Relaxed structures from a DFT study of the ligand transfer F* + BFCl2 → Cl* + BF2Cl, which hands Cl to a top Li atom (originally bonded to 5 F) on LiF(100)

They can include metastable forms and reference structures, such as a clean host or a free molecule. Learned potentials proposed many of the starting structures, and made any amorphous part.

A slab (BCl2F76Li75), relaxed in r2SCAN+rVV10 with the first 60 atoms held:
154
Lattice="11.5842 0 0 -5.4514 10.2214 0 0 0 25" pbc="T T F"
F 0 0 6
F 2.726 0.682 6.001
F 5.452 1.363 6.001
F 8.177 2.044 6.001
F -0.681 2.726 6
F 2.045 3.407 6.001
F 4.77 4.088 6
F 7.496 4.77 6
F -1.363 5.451 6
F 1.363 6.133 6.001
F 4.089 6.814 6
F 6.814 7.496 6
F -2.044 8.177 6
F 0.682 8.859 6
F 3.407 9.54 6
Li 7.155 0.34 6.057
Li 9.881 1.022 6.057
Li 1.022 1.703 6.057
Li 3.748 2.385 6.057
Li 6.473 3.066 6.057
Li 9.199 3.748 6.058
Li 0.341 4.429 6.057
Li 3.066 5.111 6.057
Li 5.792 5.792 6.057
Li -3.066 6.473 6.057
Li -0.341 7.155 6.058
Li 2.385 7.836 6.057
Li 5.111 8.518 6.057
Li -3.748 9.199 6.057
Li -1.022 9.881 6.058
Li 0 0 7.998
F 7.155 0.341 8.009
Li 2.725 0.681 7.998
F 9.881 1.022 8.008
Li 5.451 1.363 7.999
F 1.023 1.704 8.008
Li 8.177 2.044 7.998
F 3.748 2.385 8.009
Li -0.682 2.725 7.998
F 6.474 3.067 8.008
Li 2.044 3.407 7.998
F 9.2 3.748 8.008
Li 4.77 4.088 7.998
F 0.341 4.429 8.008
Li 7.495 4.77 7.998
F 3.067 5.111 8.009
Li -1.363 5.451 7.998
F 5.793 5.792 8.008
Li 1.363 6.133 7.998
F -3.066 6.474 8.008
Li 4.088 6.814 7.998
F -0.34 7.155 8.008
Li 6.814 7.495 7.998
F 2.385 7.837 8.009
Li -2.045 8.177 7.998
F 5.111 8.518 8.008
Li 0.681 8.858 7.998
F -3.747 9.199 8.008
Li 3.407 9.54 7.998
F -1.022 9.881 8.008
F 11.579 0.004 9.997
Li 7.149 0.329 9.991
F 2.728 0.682 9.99
Li 9.891 1.015 9.992
F 5.462 1.367 10.001
Li 1.024 1.705 9.996
F 8.177 2.043 9.98
Li 3.748 2.384 9.998
F -0.69 2.723 9.998
Li 6.463 3.072 9.992
F 2.043 3.407 9.989
Li 9.205 3.756 9.988
F 4.776 4.086 9.997
Li 0.343 4.428 9.995
F 7.497 4.76 9.998
Li 3.064 5.113 9.993
F -1.368 5.443 9.994
Li 5.793 5.795 9.996
F 1.361 6.134 9.987
Li -3.069 6.475 9.995
F 4.089 6.816 9.99
Li -0.341 7.154 9.991
F 6.815 7.494 9.99
Li 2.388 7.837 9.998
F -2.042 8.176 9.987
Li 5.11 8.517 9.998
F 0.685 8.865 9.995
Li -3.745 9.198 9.993
F 3.405 9.55 10
Li -1.023 9.884 9.998
Li 8.173 2.036 11.864
F 7.17 0.365 12.024
Li 2.73 0.682 11.988
F 9.854 1.042 12.024
Li 5.459 1.37 12.017
F 1.022 1.702 11.973
F 3.749 2.391 11.973
Li -0.684 2.721 12.005
F 6.504 3.051 12.024
Li 2.043 3.409 11.986
F 9.181 3.716 12.015
Li 4.762 4.095 11.989
F 0.336 4.431 11.97
Li 7.493 4.765 12.005
F 3.062 5.115 11.967
Li -1.357 5.46 11.981
F 5.79 5.79 11.973
Li 1.363 6.134 11.987
F -3.062 6.47 11.97
Li 4.087 6.818 11.988
F -0.343 7.15 11.963
Li 6.816 7.496 11.987
F 2.383 7.84 11.974
Li -2.043 8.178 11.987
F 5.116 8.522 11.973
Li 0.674 8.847 11.983
F -3.742 9.197 11.967
Li 3.41 9.549 12.018
F -1.019 9.881 11.974
Li -5.442 10.218 11.989
Li 1.046 1.712 13.938
Li 3.735 2.38 13.941
F -0.685 2.741 13.949
Li 0.365 4.43 13.934
F 7.511 4.774 13.949
Li 3.06 5.116 13.934
Li 5.789 5.816 13.939
Li -3.076 6.495 13.934
Li -0.344 7.15 13.934
Li 2.396 7.813 13.942
Li 5.112 8.504 13.941
Li -3.74 9.196 13.934
Li -1.047 9.881 13.942
Li 7.051 0.166 14.024
F 2.73 0.685 13.975
F 5.445 1.377 13.96
F 2.042 3.405 13.976
Li 9.274 3.872 13.978
F 4.735 4.119 13.972
F -1.348 5.477 13.981
F 1.37 6.124 13.975
F 4.089 6.82 13.975
F 6.813 7.492 13.974
F -2.056 8.179 13.975
F 0.65 8.807 13.959
F 3.421 9.541 13.96
F -5.407 10.205 13.972
Li 10.035 0.949 14.054
Li 6.335 3.168 14.052
F 8.178 2.044 14.487
B 7.985 1.722 15.934
F 7.276 0.547 15.955
Cl 9.664 1.514 16.65
Cl 7.022 3.112 16.653

A slab (BCl2F76Li75), relaxed in r2SCAN+rVV10 with the first 60 atoms held:
154
Lattice="11.5842 0 0 -5.4514 10.2214 0 0 0 25" pbc="T T F"
F 0 0 6
F 2.726 0.682 6.001
F 5.452 1.363 6.001
F 8.177 2.044 6.001
F -0.681 2.726 6
F 2.045 3.407 6.001
F 4.77 4.088 6
F 7.496 4.77 6
F -1.363 5.451 6
F 1.363 6.133 6.001
F 4.089 6.814 6
F 6.814 7.496 6
F -2.044 8.177 6
F 0.682 8.859 6
F 3.407 9.54 6
Li 7.155 0.34 6.057
Li 9.881 1.022 6.057
Li 1.022 1.703 6.057
Li 3.748 2.385 6.057
Li 6.473 3.066 6.057
Li 9.199 3.748 6.058
Li 0.341 4.429 6.057
Li 3.066 5.111 6.057
Li 5.792 5.792 6.057
Li -3.066 6.473 6.057
Li -0.341 7.155 6.058
Li 2.385 7.836 6.057
Li 5.111 8.518 6.057
Li -3.748 9.199 6.057
Li -1.022 9.881 6.058
Li 0 0 7.998
F 7.155 0.341 8.009
Li 2.725 0.681 7.998
F 9.881 1.022 8.008
Li 5.451 1.363 7.999
F 1.023 1.704 8.008
Li 8.177 2.044 7.998
F 3.748 2.385 8.009
Li -0.682 2.725 7.998
F 6.474 3.067 8.008
Li 2.044 3.407 7.998
F 9.2 3.748 8.008
Li 4.77 4.088 7.998
F 0.341 4.429 8.008
Li 7.495 4.77 7.998
F 3.067 5.111 8.009
Li -1.363 5.451 7.998
F 5.793 5.792 8.008
Li 1.363 6.133 7.998
F -3.066 6.474 8.008
Li 4.088 6.814 7.998
F -0.34 7.155 8.008
Li 6.814 7.495 7.998
F 2.385 7.837 8.009
Li -2.045 8.177 7.998
F 5.111 8.518 8.008
Li 0.681 8.858 7.998
F -3.747 9.199 8.008
Li 3.407 9.54 7.998
F -1.022 9.881 8.008
F -0.002 0.001 9.987
Li 7.153 0.342 9.996
F 2.726 0.683 9.99
Li 9.88 1.021 9.991
F 5.452 1.361 9.989
Li 1.026 1.704 9.998
F 8.18 2.044 9.988
Li 3.746 2.384 9.998
F -0.678 2.732 9.995
Li 6.476 3.066 9.994
F 2.042 3.417 10.001
Li 9.198 3.751 9.998
F 4.765 4.092 9.997
Li 0.334 4.418 9.992
F 7.498 4.771 9.99
Li 3.077 5.103 9.992
F -1.353 5.455 10.001
Li 5.794 5.794 9.997
F 1.362 6.131 9.981
Li -3.066 6.472 9.998
F 4.079 6.811 9.998
Li -0.352 7.161 9.992
F 6.813 7.496 9.989
Li 2.391 7.844 9.989
F -2.038 8.174 9.997
Li 5.113 8.516 9.996
F 0.683 8.849 9.999
Li -3.75 9.201 9.994
F 3.402 9.532 9.994
Li -1.021 9.883 9.997
Li 1.359 6.124 11.864
Li 0 0.001 11.987
F 7.159 0.338 11.97
Li 2.724 0.685 11.988
F 9.878 1.017 11.963
Li 5.452 1.363 11.987
F 1.021 1.707 11.973
Li 8.178 2.045 11.987
F 3.753 2.388 11.973
Li -0.688 2.714 11.983
F 6.479 3.064 11.967
Li 2.047 3.416 12.018
F 9.203 3.748 11.974
Li 4.778 4.085 11.991
F 0.355 4.454 12.025
Li 7.5 4.771 11.988
F 3.039 5.13 12.025
Li -1.356 5.458 12.018
F 5.792 5.79 11.972
F -3.066 6.48 11.972
Li 4.085 6.809 12.006
F -0.31 7.139 12.027
Li 6.814 7.497 11.986
F 2.366 7.804 12.016
Li -2.053 8.184 11.99
F 5.106 8.52 11.97
Li 0.679 8.854 12.004
F -3.752 9.203 11.967
Li 3.412 9.548 11.982
F -1.024 9.879 11.973
Li 7.146 0.364 13.933
Li 9.877 1.016 13.934
Li 1.034 1.681 13.943
Li 3.75 2.37 13.942
Li 6.481 3.064 13.935
Li 9.174 3.746 13.942
Li 5.814 5.802 13.939
Li -3.079 6.469 13.941
F 4.085 6.83 13.949
Li 5.135 8.52 13.933
F 0.697 8.863 13.95
Li -3.754 9.205 13.935
Li -1.025 9.904 13.939
F 2.727 0.686 13.975
F 5.45 1.36 13.976
F 8.166 2.047 13.975
F -0.712 2.673 13.96
F 2.058 3.407 13.961
F 4.813 4.072 13.972
Li 0.235 4.256 14.024
F 7.5 4.773 13.975
F -1.37 5.465 13.961
F 6.812 7.493 13.975
Li 2.458 7.961 13.98
F -2.079 8.207 13.973
F 3.422 9.566 13.979
F -5.444 10.212 13.974
Li 3.22 5.037 14.057
Li -0.478 7.256 14.051
F 1.368 6.13 14.49
B 1.173 5.806 15.937
F 0.454 4.638 15.955
Cl 2.85 5.579 16.653
Cl 0.222 7.202 16.659

A slab (BCl2F76Li75), relaxed in r2SCAN+rVV10 with the first 60 atoms held:
154
Lattice="11.5842 0 0 -5.4514 10.2214 0 0 0 25" pbc="T T F"
F 0 0 6
F 2.726 0.682 6.001
F 5.452 1.363 6.001
F 8.177 2.044 6.001
F -0.681 2.726 6
F 2.045 3.407 6.001
F 4.77 4.088 6
F 7.496 4.77 6
F -1.363 5.451 6
F 1.363 6.133 6.001
F 4.089 6.814 6
F 6.814 7.496 6
F -2.044 8.177 6
F 0.682 8.859 6
F 3.407 9.54 6
Li 7.155 0.34 6.057
Li 9.881 1.022 6.057
Li 1.022 1.703 6.057
Li 3.748 2.385 6.057
Li 6.473 3.066 6.057
Li 9.199 3.748 6.058
Li 0.341 4.429 6.057
Li 3.066 5.111 6.057
Li 5.792 5.792 6.057
Li -3.066 6.473 6.057
Li -0.341 7.155 6.058
Li 2.385 7.836 6.057
Li 5.111 8.518 6.057
Li -3.748 9.199 6.057
Li -1.022 9.881 6.058
Li 0 0 7.998
F 7.155 0.341 8.009
Li 2.725 0.681 7.998
F 9.881 1.022 8.008
Li 5.451 1.363 7.999
F 1.023 1.704 8.008
Li 8.177 2.044 7.998
F 3.748 2.385 8.009
Li -0.682 2.725 7.998
F 6.474 3.067 8.008
Li 2.044 3.407 7.998
F 9.2 3.748 8.008
Li 4.77 4.088 7.998
F 0.341 4.429 8.008
Li 7.495 4.77 7.998
F 3.067 5.111 8.009
Li -1.363 5.451 7.998
F 5.793 5.792 8.008
Li 1.363 6.133 7.998
F -3.066 6.474 8.008
Li 4.088 6.814 7.998
F -0.34 7.155 8.008
Li 6.814 7.495 7.998
F 2.385 7.837 8.009
Li -2.045 8.177 7.998
F 5.111 8.518 8.008
Li 0.681 8.858 7.998
F -3.747 9.199 8.008
Li 3.407 9.54 7.998
F -1.022 9.881 8.008
Li 7.156 0.341 9.989
F 2.72 0.683 10.004
Li 9.882 1.025 9.996
F 5.446 1.368 9.988
Li 1.016 1.693 9.997
F 8.178 2.047 9.983
Li 3.759 2.378 9.993
F -0.672 2.727 9.992
Li 6.475 3.069 9.997
F 2.048 3.404 9.98
Li 9.197 3.746 9.996
F 4.767 4.094 10.003
Li 0.334 4.432 9.99
F 7.492 4.78 9.999
Li 3.072 5.118 9.994
F -1.365 5.453 9.998
Li 5.788 5.784 10
F 1.366 6.124 9.991
Li -3.063 6.472 9.996
F 4.094 6.808 10.003
Li -0.341 7.159 9.994
F 6.813 7.496 9.989
Li 2.385 7.836 9.994
F -2.055 8.177 9.998
Li 5.104 8.521 9.996
F 0.68 8.858 9.982
Li -3.741 9.208 10.002
F 3.416 9.535 9.989
Li -1.024 9.88 9.998
F -5.444 10.218 10.004
Li 2.05 3.394 11.88
Li 6.81 7.499 11.906
F 7.16 0.339 11.952
Li 2.729 0.699 12.018
F 9.878 1.023 11.959
Li 5.46 1.359 11.978
F 1.038 1.731 12.012
Li 8.18 2.042 11.974
F 3.732 2.399 12.008
Li -0.675 2.729 11.999
F 6.469 3.06 11.964
F 9.206 3.754 11.959
Li 4.76 4.079 12.012
F 0.369 4.413 12.001
Li 7.493 4.77 12.011
F 3.048 5.077 12.006
Li -1.367 5.455 11.984
F 5.803 5.817 12.025
Li 1.361 6.132 11.984
F -3.095 6.491 12.021
Li 4.093 6.821 12.012
F -0.343 7.149 11.956
F 2.384 7.839 11.954
Li -2.046 8.183 12.01
F 5.13 8.501 12.008
Li 0.684 8.86 11.973
F -3.765 9.178 12.025
Li 3.405 9.541 11.982
F -1.016 9.89 11.961
Li 6.127 10.211 12.011
F 11.525 0.021 13.938
Li 7.167 0.333 13.923
Li 9.854 1.041 13.928
F -0.695 2.757 13.948
Li 6.517 3.041 13.93
Li 9.188 3.721 13.927
F 7.511 4.7 13.947
F 1.343 6.139 13.923
F 4.03 6.833 13.949
Li -0.321 7.187 13.924
Li 2.355 7.845 13.923
F -1.976 8.199 13.946
Li -0.982 9.865 13.929
F 2.752 0.705 13.955
F 5.511 1.335 13.962
Li 0.89 1.591 14.036
F 8.189 2.031 13.958
F 4.752 4.074 13.964
Li 0.235 4.512 13.989
Li 3.085 5.235 13.988
F -1.362 5.457 13.975
Li 5.749 5.661 14.028
Li -2.956 6.413 14.02
Li 4.985 8.589 14.03
F 0.697 8.857 13.956
Li -3.65 9.304 14.032
F 3.371 9.556 13.971
Li 3.925 2.297 14.059
F 2.03 3.429 14.331
Cl 6.819 7.491 15.043
B 2.117 3.067 15.806
F 1.192 2.067 15.966
F 3.405 2.629 15.978
Cl 1.725 4.593 16.732

A slab (BCl2F76Li75), relaxed in r2SCAN+rVV10 with the first 60 atoms held:
154
Lattice="11.5842 0 0 -5.4514 10.2214 0 0 0 25" pbc="T T F"
F 0 0 6
F 2.726 0.682 6.001
F 5.452 1.363 6.001
F 8.177 2.044 6.001
F -0.681 2.726 6
F 2.045 3.407 6.001
F 4.77 4.088 6
F 7.496 4.77 6
F -1.363 5.451 6
F 1.363 6.133 6.001
F 4.089 6.814 6
F 6.814 7.496 6
F -2.044 8.177 6
F 0.682 8.859 6
F 3.407 9.54 6
Li 7.155 0.34 6.057
Li 9.881 1.022 6.057
Li 1.022 1.703 6.057
Li 3.748 2.385 6.057
Li 6.473 3.066 6.057
Li 9.199 3.748 6.058
Li 0.341 4.429 6.057
Li 3.066 5.111 6.057
Li 5.792 5.792 6.057
Li -3.066 6.473 6.057
Li -0.341 7.155 6.058
Li 2.385 7.836 6.057
Li 5.111 8.518 6.057
Li -3.748 9.199 6.057
Li -1.022 9.881 6.058
Li 0 0 7.998
F 7.155 0.341 8.009
Li 2.725 0.681 7.998
F 9.881 1.022 8.008
Li 5.451 1.363 7.999
F 1.023 1.704 8.008
Li 8.177 2.044 7.998
F 3.748 2.385 8.009
Li -0.682 2.725 7.998
F 6.474 3.067 8.008
Li 2.044 3.407 7.998
F 9.2 3.748 8.008
Li 4.77 4.088 7.998
F 0.341 4.429 8.008
Li 7.495 4.77 7.998
F 3.067 5.111 8.009
Li -1.363 5.451 7.998
F 5.793 5.792 8.008
Li 1.363 6.133 7.998
F -3.066 6.474 8.008
Li 4.088 6.814 7.998
F -0.34 7.155 8.008
Li 6.814 7.495 7.998
F 2.385 7.837 8.009
Li -2.045 8.177 7.998
F 5.111 8.518 8.008
Li 0.681 8.858 7.998
F -3.747 9.199 8.008
Li 3.407 9.54 7.998
F -1.022 9.881 8.008
Li 7.162 0.34 9.992
F 2.721 0.681 9.994
Li 9.883 1.016 9.994
F 5.451 1.365 9.985
Li 1.017 1.696 9.997
F 8.176 2.043 9.985
Li 3.753 2.392 9.995
F -0.682 2.723 9.983
Li 6.47 3.071 9.996
F 2.05 3.412 9.993
Li 9.19 3.75 9.993
F 4.77 4.097 9.998
Li 0.34 4.426 9.984
F 7.49 4.776 10.002
Li 3.072 5.104 9.992
F -1.369 5.455 9.988
Li 5.802 5.785 10.001
F 1.374 6.134 9.99
Li -3.076 6.474 10.007
F 4.093 6.814 9.987
Li -0.345 7.156 9.987
F 6.812 7.495 10.01
Li 2.388 7.841 9.99
F -2.055 8.178 9.998
Li 5.118 8.528 10
F 0.688 8.855 9.989
Li -3.754 9.199 10.008
F 3.413 9.531 9.997
Li -1.025 9.884 9.988
F 6.134 10.213 10.002
F 0.341 4.419 11.943
Li 4.129 6.822 11.899
F -0.341 7.159 11.941
F 7.159 0.332 11.961
Li 2.729 0.702 11.976
F 9.879 1.022 11.966
Li 5.448 1.362 11.969
F 1.021 1.702 11.972
Li 8.177 2.038 11.961
F 3.747 2.397 11.974
Li -0.679 2.73 11.966
F 6.468 3.058 11.971
Li 2.039 3.399 11.976
F 9.195 3.748 11.964
Li 4.78 4.116 12.031
Li 7.465 4.779 12.035
F 3.09 5.136 12.02
Li -1.354 5.441 11.964
F 5.775 5.807 12.018
Li 1.361 6.13 11.964
F -3.084 6.473 12.023
Li 6.772 7.484 12.018
F 2.423 7.82 12.011
Li -2.04 8.183 11.99
F 5.108 8.493 12.019
Li 0.679 8.865 11.965
F -3.76 9.198 12.028
Li 3.434 9.519 12.02
F -1.021 9.897 11.954
Li 6.116 10.198 12.037
Li 7.161 0.336 13.927
Li 9.865 1.114 13.899
Li 0.998 1.754 13.94
Li 3.756 2.367 13.943
Li 6.504 2.963 13.903
Li 9.202 3.722 13.927
Li 0.31 4.438 13.921
F 1.307 6.122 13.872
Li -0.322 7.16 13.913
F -1.947 8.206 13.932
Li -0.974 9.886 13.92
F -0.035 0.135 14.024
F 2.759 0.723 13.981
F 5.469 1.346 13.966
F 8.184 2.011 13.956
F -0.703 2.763 13.958
F 2.006 3.391 13.97
F 4.742 4.034 14.013
F 7.518 4.633 14.021
Li 2.929 5.001 13.974
F -1.339 5.435 13.964
Li -2.884 6.419 13.956
Li 2.237 7.869 13.962
F 0.68 8.874 13.954
Li -3.603 9.346 13.965
F 3.373 9.556 13.999
Li 5.885 5.407 14.506
F 3.809 6.734 14.532
Li 5.024 8.895 14.489
Cl 6.857 7.506 14.733
B 3.971 6.778 16.021
F 4.928 5.828 16.298
F 4.357 8.071 16.293
Cl 2.35 6.366 16.781
